Computed values

[r2SCAN+rVV10] Au₃GaN₂₀O₅₆(011) surface [P1̄] (remark: may be polar): surface energy = 0.3 J/m2
[r2SCAN+rVV10] zinc aluminum telluride(102) surface [I4̄2m]: surface energy = 0.5 J/m2
[r2SCAN meta-GGA] sodium tetracyanoborate(111) surface [Fd3̄m]: surface energy = 0.1 J/m2
[RPBE] Ni₃RhSi₄(011) surface [P2₁/m], ISPIN = 1: surface energy = 1.5 J/m2
[r2SCAN+rVV10] CuGaMgTe₃(512̄) surface [Cm]: surface energy = 0.5 J/m2
[r2SCAN meta-GGA] CaO₆Pd₃Sr₂(011) surface [Fmmm]: surface energy = 1.1 J/m2
[r2SCAN meta-GGA] bismuth niobate(021) surface [Cmc2₁]: surface energy = 0.8 J/m2
[r2SCAN meta-GGA] AlNb₆Os(100) surface [Pm3̄]: surface energy = 2.5 J/m2
[r2SCAN+rVV10] Ga₃La₃Pt₈(011) surface [Immm]: surface energy = 1.3 J/m2
[r2SCAN+rVV10] CuRuSc₂(103) surface [P4/mmm]: surface energy = 1.9 J/m2
[r2SCAN meta-GGA] B₆Nb₃Ta₂(081) surface [Cmmm]: surface energy = 3.2 J/m2
[r2SCAN+rVV10] La₂Se₅Sn(100) surface [Pbam]: surface energy = 0.5 J/m2
[r2SCAN+rVV10] Li2BaTa2O7 [I4/mmm], (100) surface: surface energy = 1.1 J/m2
[r2SCAN+rVV10] ilmenite-type cadmium titanate(011̄2) surface: surface energy = 1.3 J/m2
[r2SCAN+rVV10] Zn3TeSe2 [Imm2], (010) surface: surface energy = 0.5 J/m2
[r2SCAN meta-GGA] La₃SbSe₂(010) surface [Immm]: surface energy = 0.5 J/m2
[r2SCAN meta-GGA] cadmium pyrotantalate(211) surface [Fd3̄m]: surface energy = 1.6 J/m2
[r2SCAN meta-GGA] Al₃GaGe₂W₃(201̄) surface [C2]: surface energy = 1.9 J/m2
[r2SCAN meta-GGA] olivine-type GeMg₂S₄(121) surface: surface energy = 0.5 J/m2
[r2SCAN meta-GGA] Ta₃Te₂(001) surface [I4/mmm]: surface energy = 0.1 J/m2
[r2SCAN+rVV10] SnSi3 [P-4m2], (102) surface (remark: may be polar): surface energy = 1.2 J/m2
[r2SCAN meta-GGA] B₂FeRhRu₄Ti₂(301̄) surface [P2/m]: surface energy = 2.7 J/m2
[r2SCAN+rVV10] Br₂Hg₂S₂Sn(102̄) surface [P2₁/c]: surface energy = 0.2 J/m2
[r2SCAN meta-GGA] As₂CeRh₂(110) surface [P4/nmm]: surface energy = 1.1 J/m2